Fe–Hf–B glass (69 at.% Fe, 17 at.% Hf and 14 at.% B) by DFT-r2SCAN (remark: a learned potential made the glass; this method failed its lab check) => κ_L(300 K) 0.60 W/(m K)
Mn–Co–B–P glass (35 at.% Mn, 31 at.% Co, 20 at.% B and 14 at.% P) by DFT-r2SCAN (remark: a learned potential made the glass; this method failed its lab check) => κ_L(300 K) 0.75 W/(m K)
amorphous Ni–N (85 at.% Ni and 15 at.% N) by DFT-r2SCAN (remark: a learned potential made the glass; some cells are partly ordered; this method failed its lab check) => κ_L(300 K) 0.83 W/(m K)
Fe–Co–W–B glass (56 at.% Fe, 19 at.% Co, 10 at.% W and 15 at.% B) by DFT-r2SCAN (remark: a learned potential made the glass; this method failed its lab check) => κ_L(300 K) 0.76 W/(m K)
amorphous Ni81Zr19 by DFT-r2SCAN (remark: a learned potential made the glass; this method failed its lab check) => κ_L(300 K) 0.82 W/(m K)
amorphous Co49Fe33Nb18 by DFT-r2SCAN (remark: a learned potential made the glass; this method failed its lab check) => κ_L(300 K) 0.84 W/(m K)
Fe–Hf–C glass (86 at.% Fe, 8 at.% Hf and 6 at.% C) by DFT-r2SCAN (remark: a learned potential made the glass; this method failed its lab check) => κ_L(300 K) 0.73 W/(m K)
amorphous Co64B26Si10 by DFT-r2SCAN (remark: a learned potential made the glass; this method failed its lab check) => κ_L(300 K) 0.85 W/(m K)
amorphous Fe53Co31B16 by DFT-r2SCAN (remark: a learned potential made the glass; this method failed its lab check) => κ_L(300 K) 0.98 W/(m K)
Fe–Nb–B glass (62 at.% Fe, 12 at.% Nb and 26 at.% B) by DFT-r2SCAN (remark: a learned potential made the glass; this method failed its lab check) => κ_L(300 K) 0.82 W/(m K)
amorphous Fe55Co34Ta11 by DFT-r2SCAN (remark: a learned potential made the glass; some cells are partly ordered; this method failed its lab check) => κ_L(300 K) 0.79 W/(m K)
Mo–Ni–Co–B glass (55 at.% Mo, 17 at.% Ni, 11 at.% Co and 17 at.% B) by DFT-r2SCAN (remark: a learned potential made the glass; this method failed its lab check) => κ_L(300 K) 0.77 W/(m K)
Fe–Co–B glass (62 at.% Fe, 12 at.% Co and 26 at.% B) by DFT-r2SCAN (remark: a learned potential made the glass; this method failed its lab check) => κ_L(300 K) 0.92 W/(m K)
Co–Nb–Sc glass (68 at.% Co, 18 at.% Nb and 14 at.% Sc) by DFT-r2SCAN (remark: a learned potential made the glass; this method failed its lab check) => κ_L(300 K) 0.78 W/(m K)
Fe–Si–B glass (82 at.% Fe, 4 at.% Si and 14 at.% B) by DFT-r2SCAN (remark: a learned potential made the glass; this method failed its lab check) => κ_L(300 K) 0.94 W/(m K)
Co–Fe–Nb glass (60 at.% Co, 29 at.% Fe and 11 at.% Nb) by DFT-r2SCAN (remark: a learned potential made the glass; some cells are partly ordered; this method failed its lab check) => κ_L(300 K) 0.96 W/(m K)